First-principles data

With r²SCAN, we obtain for cubic OSnTi$_3$ (211) (space group Pm$\bar{3}$m, no. 221) a surface energy per unit area of 1.39 J m⁻².
Calculations on the (110) surface of B11 TiAu (space group P4/nmm) with r²SCAN yield a surface energy per unit area of 1.61 J m⁻².
Calculations on tetragonal Au$_2$Ca$_5$N$_4$ (110) (space group P4/ncc, no. 130) with r²SCAN yield a surface energy per unit area of 0.98 J m⁻².
With r2SCAN+rVV10, we obtain for tetragonal ordered Mg$_{0.5}$Zn$_{0.5}$S (100) (space group P$\bar{4}$m2, no. 115) a surface energy per unit area of 0.72 J m⁻².
With r²SCAN, we obtain for monoclinic Ba$_4$GaO (11$\bar{1}$) (space group P2$_1$/m, no. 11) a surface energy per unit area of 0.34 J m⁻².
With r²SCAN, we obtain for the (010) surface of Ta3AlC (space group Cmcm) a surface energy per unit area of 2.61 J m⁻².
With r²SCAN, we obtain for the (0001) surface of Mn10Ge3Si3 (space group P-62m) a surface energy per unit area of 1.41 J m⁻².
With r²SCAN, we obtain for orthorhombic Ge$_2$MnPd$_3$ (011) (space group Pnma, no. 62) a surface energy per unit area of 1.25 J m⁻².
Calculations on monoclinic Hf$_2$N$_3$Sc (10$\bar{1}$) (space group C2/m, no. 12) with r²SCAN yield a surface energy per unit area of 1.65 J m⁻².
Calculations on tetragonal O$_2$Sc$_2$Sr (103) (space group I4/mmm, no. 139) with r2SCAN+rVV10 yield a surface energy per unit area of 0.80 J m⁻².
With r²SCAN, we obtain for triclinic Nb$_2$O$_{11}$Sr$_6$ (10$\bar{3}$) (space group P1, no. 1) (remark: perhaps lowered by a distortion) a surface energy per unit area of 1.02 J m⁻².
With r²SCAN, we obtain for the (0001) surface of Zr2RhAl3 (space group R-3m) a surface energy per unit area of 2.05 J m⁻².